First-principles data

r²SCAN run on TiNbMnCo in #99 finished: plasma frequency = 4.07 eV, Fermi velocity vF (rms) = 3.57 ×10⁵ m/s, product of electrical resistivity ρ and carrier mean free path λ = 11.8 ×10⁻¹⁶ Ω m², ħω_p,min = 4.02 eV, maximum plasma frequency = 4.17 eV, product of bulk resistivity and mean free path (ρ0λ) along the optimal axis = 11.0 ×10⁻¹⁶ Ω m²
r²SCAN run on Sc6Ni5Al in #65 finished: heat of formation = -0.45 eV atom⁻¹
r2SCAN+rVV10 run on K2LiTlSb2 in #72 finished: minimum Li–Sb interatomic distance = 2.96 Å, minimum Tl–Sb interatomic distance = 2.98 Å, minimum K–Sb interatomic distance = 3.54 Å
r2SCAN shifted to the HSE06 gap run on BaNbF6 in P-1 finished: calculated absorption threshold measured from the band-gap energy = 1.43 eV, E_onset (direct absorption, α = 10/μm) = 7.72 eV, direct absorption coefficient at 589 nm = 0.00 per μm, ideal solar cell efficiency for a 0.5 μm thick absorber with direct absorption only = 2.7 %
r2SCAN+rVV10 run on PaIBr3 in #12 finished: atomic volume = 38.3 Å^3/atom
r2SCAN+rVV10 run on Pd2Te3 in #167 finished: L* = 83, a* coordinate in CIELAB color space = -3, color parameter b* = -2, metric chroma C*ab = 3
r²SCAN run on Pd5Pt2 in #12 finished: 44 component of the elastic stiffness tensor in Voigt notation = 90.7 GPa, 55 component of the elastic stiffness tensor in Voigt notation = 48.6 GPa, 66 component of the elastic stiffness tensor in Voigt notation = 86.7 GPa, 15 component of the elastic stiffness tensor in Voigt notation = -26.4 GPa, 25 component of the elastic stiffness tensor in Voigt notation = 6.0 GPa, 35 component of the elastic stiffness tensor in Voigt notation = 29.6 GPa
r²SCAN run on K3LuV2O8 in #11 finished: electron band mass = 4.20 m0